compound & symmetry & theory & shear modulus [GPa] & Young's modulus E [GPa] \\
\hline
NbPt$_5$ & Cmmm & r²SCAN & 88 & 239 \\
Zr$_2$CO & C2/c & r²SCAN & 124 & 312 \\
Zr4TiN5 & I4/m & r²SCAN & 159 & 396 \\
Y2TiAl3 & R-3m & r²SCAN & 63 & 151 \\
TcFe$_6$Si & Cmmm & r²SCAN & 75 & 196 \\
ZrWO4 & P2/c & r2SCAN+U & 70 & 191 \\
ZrMo$_7$ & Im$\bar{3}$m & r²SCAN & 104 & 273 \\
NdTa$_3$O$_9$ & P2$_1$/m & r2SCAN+rVV10 & 94 & 233 \\
Li$_2$NiO$_3$ & C2/m & r²SCAN & 91 & 223 \\
ScW2 & Fd-3m & r²SCAN & 69 & 186 \\
U$_3$O$_7$F & Amm2 & r2SCAN+U & 68 & 181 \\
chalcopyrite BeSnP$_2$ & - & r2SCAN+rVV10 & 55 & 135 \\
Th$_5$Rh$_2$ & C2/c & r²SCAN & 25 & 68 \\
HgGa$_2$O$_4$ & Fd$\bar{3}$m & r²SCAN & 50 & 137 \\
HfTi$_2$N$_4$ & Cmcm & r2SCAN+rVV10 & 173 & 429 \\
MnCoP & Pnma & r²SCAN & 114 & 281 \\